Calculated properties

compound  symmetry  system  theory  result
NbSi2O6  P-31m  on the lattice of NbGe2O6  PBEsol  electronic density of states near the Fermi level (within about 0.2 eV) 0.593 states/eV per atom
InAl3Se2Te4  No. 44  -  PET-OMat-S (machine-learned potential)  lowest Γ-point phonon frequency excluding acoustic modes (imaginary reported as negative) -115.9 1/cm